According to r2SCAN+rVV10, trigonal Zr$_2$CoCuSn$_2$ in P3m1 has a shear modulus G of 71 GPa and a Young modulus of 179 GPa.
According to DFT-r2SCAN, MnPd2 in Cmmm has a shear modulus G of 60 GPa and a Young modulus of 160 GPa.
At the r2SCAN+rVV10 level, Tl3PbBi in C2/m shows a shear modulus G of 8 GPa and a Young modulus of 22 GPa.
According to r2SCAN+rVV10, wurtzite-stannite copper cadmium germanium selenide has a shear modulus G of 24 GPa and a Young modulus of 65 GPa.
According to r2SCAN+rVV10, orthorhombic Cd(SH)Br in Pmn2$_1$ has a shear modulus G of 13 GPa and a Young modulus of 36 GPa.
According to r2SCAN+U, YVO3 in Pnma has a shear modulus G of 94 GPa and a Young modulus of 243 GPa.
According to DFT-r2SCAN, tetragonal MgZrN$_2$ in I4$_1$/amd has a shear modulus G of 143 GPa and a Young modulus of 345 GPa.
At the DFT-r2SCAN level, monoclinic LiSc$_2$O$_3$ in C2/m shows a shear modulus G of 100 GPa and a Young modulus of 245 GPa.
At the r2SCAN+rVV10 level, Pd3Sn2Sb in Pnma shows a shear modulus G of 31 GPa and a Young modulus of 85 GPa.
According to DFT-r2SCAN, orthorhombic Sr$_3$Ni$_4$As$_4$ in Immm has a shear modulus G of 41 GPa and a Young modulus of 106 GPa.
At the DFT-r2SCAN level, tetragonal CuBS$_2$ in I$\bar{4}$2d shows a shear modulus G of 69 GPa and a Young modulus of 175 GPa.
According to DFT-r2SCAN, Zn2SnS4 in I-42m has a shear modulus G of 25 GPa and a Young modulus of 62 GPa.
According to DFT-r2SCAN, ilmenite cadmium metastannate in R$\bar{3}$ has a shear modulus G of 49 GPa and a Young modulus of 134 GPa.
At the r2SCAN+rVV10 level, tetragonal AgIn$_2$AsS$_2$ in I$\bar{4}$m2 shows a shear modulus G of 17 GPa and a Young modulus of 47 GPa.
According to DFT-r2SCAN, Sc5Ru19P12 in P-62m has a shear modulus G of 83 GPa and a Young modulus of 222 GPa.
According to r2SCAN+rVV10, Zr2GeTe in P63/mmc has a shear modulus G of 48 GPa and a Young modulus of 123 GPa.